Calculated properties

Compound	Space group	Case	Theory	Remark	Result
the reaction CH3CH2CH* → CH3CH2C* + H* on Al/Cu-terminated η2-CuAl(001) (axes b < c < a)	-	-	r2SCAN+rVV10//rev-vdW-DF2	not checked against measurements	ΔEr (each adsorbed species calculated separately) 0.44 eV
wurtzite GaN	P63mc	Li on Ga's site next to P on N's site, charge -2, C3v symmetry, local vibrational mode: the highest of 7, mostly of atoms other than the defect's Li	RPBE at r2SCAN's lattice	may lie within the host's longitudinal optical band	harmonic vibrational frequency 755 cm-1
amorphous In-Ga-Zn oxide (In:Ga:Zn = 2:1:2)	-	H atom (of a hydroxyl; nearest O at 0.998 and 1.61 Å; its O has Zn at 2.07 Å (which has 4 O), In at 2.13 Å (6 O), In at 2.19 Å (5 O)) at interstitial H (charge +1; as a hydroxyl; nearest metals Zn at 2.4 Å, Zn at 2.4 Å, In at 2.5 Å, In at 2.6 Å and Ga at 2.7 Å)	HSE06 on r2SCAN geometries	such values missed their lab check, which had only other elements; a learned potential made the glass	nuclear quadrupole coupling constant C_Q of ²H 0.192 MHz; EFG asymmetry parameter η 0.05
hydroxylated α-Al2O3(0001), with 15.3 bridging OH per nm²	-	reaction O-SiMe3* + [AlMe2(OiPr)]2 → O-Al2Me3(OiPr)2* + SiMe4 (inhibitor's displacement; following O-H* + SiMe3(NMe2) → O-SiMe3* + HNMe2; the grafted Si is bonded to one O of the surface), 1.37 nm² cell	r2SCAN+rVV10	not checked against measurements	precursor-state adsorption energy before reaction (negative = bound) -1.01 eV; overall reaction energy, from separated reactants to separated products -0.91 eV; energy of reaction from isolated reactants to isolated products, at the best site identified -1.40 eV; energy of reaction from isolated reactants to adsorbed products, before any product desorbs -1.41 eV; product desorption energy 0.50 eV
TiTaN2	I41/amd	V_N–O complex, O surrounded by 3 Ta, 3 Ti and 2 N	r2SCAN meta-GGA	not checked against measurements; the real crystal is probably full of vacancies, unlike this ideal one	binding energy Eb between the vacancy and the O interstitial (zero-point vibrations omitted, positive if binding is favourable) 3.95 eV; E_bind(O_i–vacancy) incl. ZPE (attraction positive) 4.01 eV
gas-phase ligand exchange between SiHF3 and SiH4 to form SiH2F2 and SiH3F	-	-	PW6B95-D3(BJ)//ωB97X-D3(BJ)	not checked against measurements	ΔH of reaction at 298 K 35.2 kJ mol⁻¹
bare Ge(111), with adatoms and rest atoms (2×2)	-	etch step CF3I(g) → CF3 (on 1 Ge) + I (on 1 Ge) (CF3I breaking its C-I bond), periodic slab with a lateral area of 1.66 nm²	HSE06-D3(BJ)//r2SCAN+rVV10	not checked against measurements	activation energy Ea with respect to the adsorbed reactant state 0.63 eV; ETS (relative to separated reactants) 0.13 eV; activation energy of the reverse reaction 2.40 eV
elementary step SiH4* → SiH3* + H* on CoSi(100) (Co/Si termination, CH2CHCH2 precoverage 3.4 nm⁻²)	-	simulation cell of 1.17 nm² in the surface plane	optB88-vdW//rev-vdW-DF2	the same calculation in rev-vdW-DF2 missed its lab check on clean surfaces' barriers; the layer rearranges into a higher form than its reference, and a lower one may exist	Ea,rev (from separately adsorbed products) 0.25 eV; ETS relative to the gas-phase reactant -0.53 eV
a-InZnO (In:Zn = 1:2)	-	Zn atom (bonded to 5 O at 1.99 to 2.29 Å), quenched, defect-free, sample ID 6	r2SCAN with semicore states	such values missed their lab check; a learned potential made the glass; the sign means little, as η is near 1	⁶⁷Zn quadrupole coupling constant (C_Q) 12.3 MHz
CH3 adsorbed on Ru/Si-terminated CsCl-type RuSi(110) precovered with 16.5 Ru per nm²	-	0.97 nm² cell	r2SCAN+rVV10//rev-vdW-DF2	the same calculation in rev-vdW-DF2 missed its lab check on clean surfaces; the program warned about an electronic state	adsorption energy E_ads (negative = bound) -3.02 eV; change in E_ads with respect to the pristine surface (positive = less strongly bound) -1.34 eV
free sheet of graphene	-	one impact of a neutral 25 eV Kr atom, incident along the normal, aimed at a point 0.1 Å from the highest C atom, on a line that passes 0.10 Å from C at the top and 1.36 Å from C at the top, slab at 0 K, at the moment of the greatest force on the projectile	r2SCAN meta-GGA	not checked against measurements; one trajectory, not a mean	potential energy change ΔE_pot from the resting slab and far-off projectile 10.29 eV
gas-phase conversion of MoOF4 to MoO(SiCl3)F3 via silylation by Si2Cl6 with release of SiCl3F	-	-	PW6B95-D3(BJ)//ωB97X-D3(BJ)	not checked against measurements	ΔH of reaction at 298 K -47.9 kJ mol⁻¹
GaAs	F-43m	substitutional Ni on the Ga site at the Ga-core 90° Shockley partial, Burgers vector 1/6⟨112⟩, line along ⟨110⟩, glide plane (111), core structure: glide set, with the double-period reconstruction, one defect per 16.0 Å of line	HSE06 on r2SCAN geometries	the same calculation in r2SCAN missed its lab check in Si	defect–dislocation binding energy at midgap EF, q = 0 at the core and q = -1 in the bulk, positive for attraction 0.57 eV; dislocation binding energy of the defect with charge 0, positive if attractive 1.15 eV
a free-standing (011) film of 8 cation layers cut from polar orthorhombic (Pca21) ZrO2	-	polar axis c, with 1 × (3 O replaced by 2 N) on each face per 38 Å² cell	LDA on r2SCAN+rVV10 geometries	not checked against measurements; includes the effect of the field from its faces' net charge; the bare film is only metastable	formation energy from the clean slab per 2 N substituted for 3 O (NH3 consumed, H2O released, negative if exothermic) 4.174 eV
β-Ga2O3(010), hydroxylated, terminal OH 5.8 nm⁻², bridging OH 5.8 nm⁻²	-	reaction O-H* + In(acac)3 → O-In(acac)2* + Hacac (first ligand exchange), 1.37 nm² slab cell	rev-vdW-DF2//r2SCAN+rVV10	r2SCAN+rVV10 missed its lab check on barriers; the saddle may be that of another motion	overall kinetic barrier for reaction and desorption (largest cumulative climb between any state and a later one) 0.97 eV
inward diffusion of B at the Si/Ti-terminated Ti5Si3(0001) surface	-	2.1 B atoms/nm², from its most stable site up to 2.15 Å deep to that 2.15 to 4.3 Å deep	RPBE on rescaled rev-vdW-DF2 geometries	not checked against measurements	overall classical barrier height (ZPE excluded) 3.42 eV